Computed values

At the PBEsol ΔSCF on r²SCAN+rVV10 geometries level, a surface Ga atom (bonded to 5 O; 4.1 Å below the adsorbate-free surface's top heavy atom) beside reacted GaMe3 (split into C2H6Ga (on O) and CH3 (on Ga)) on bare amorphous InGaZnO4 (coverage 0.86 per nm²) (remark: its lab check passed, but had no case like this; one small patch, and a learned potential made the glass; its calibration, in a metal, may not carry over; other products may be lower) shows a binding energy Eb of the gallium 2p3/2 level with respect to the vacuum level of the surface without adsorbates (calibrated to one measured line) of 1122.95 eV.